Calculated properties

[r2SCAN] intermetallic Fe3Ni4Zn [Pmmm]: width of hyperbolic range = 0.00 eV, mean interband ε2 from 800 to 2500 nm = 34